Calculated properties

formula & case & method & average Bader charge of Ta [e] & average Bader charge of Hf [e] & average Bader charge of Sr [e] & average Bader charge of O [e] \\
\hline
strontium- and tantalum-codoped HfO2, space group Pbcn (No. 60), cation-site fractions 6.25% Sr and 12.5% Ta & fully relaxed, single Hf26Ta4Sr2O64 SQS & r2SCAN+rVV10 & 3.04 & 2.73 & 1.61 & -1.35 \\